r2SCAN+rVV10 predicts that SnB$_4$S$_7$ in Pmn2$_1$ has a B$_0$ of 63 GPa. DFT-r2SCAN gives chalcopyrite InAuTe$_2$(100) (remark: perhaps lowered by a distortion) a γ$_{surf}$ of 0.2 J m-2. DFT-r2SCAN predicts that Cr$_4$InCuTe$_8$ in F-43m has a calculated density of 6.14 g/cm^3, an energy relative to the most stable decomposition products of 0 meV per atom, an E$_{coh}$ per atom of 3.18 eV per atom and a DOS(E$_F$) of 0.06 per eV per atom. DFT-r2SCAN gives the (103) surface of Sc2TeS2 in Immm a γ$_{surf}$ of 0.5 J m-2. r2SCAN+rVV10 predicts that ZnMg$_3$S$_4$ in P-43m has a r2SCAN phonon thermal conductivity in the a direction at 300 K from Boltzmann transport theory of 17.44 W/m·K, a b-axis κ$_l$ at T = 300 K obtained by solving the BTE with the r²SCAN functional of 17.44 W/m·K, a lattice contribution to the c-axis thermal conductivity at 300 K from Boltzmann transport theory at the r2SCAN level of 17.44 W/m·K, a phonon MFP at 50% of cumulative κ$_L$ at 300 K from the Boltzmann transport equation with r2SCAN of 71.3 nm, a lattice contribution to the thermal conductivity at 300 K (directional average, single isotope per element, r2SCAN + BTE) of 18.28 W/m·K and a four-phonon contribution to the total scattering rate of heat-carrying phonons at 300 K (BTE, r2SCAN) of 9.1 %. r2SCAN+U gives MnTeO$_4$ in P2/c a B$_0$ of 139 GPa. r2SCAN+rVV10 predicts that In$_4$Mo in Im-3m has a B$_0$ of 81 GPa. HSE06+D3 gives CuPt2S4 in P2/m a total magnetic moment per atom of 0.0 μB/atom.